Computed values

Compound	Space group	System	Theory	N(E) within ~0.4 eV of E_F [states/eV per atom]
SrCaNb2O6	P4/mmm	2 + 2 superlattice	r2SCAN meta-GGA	0.249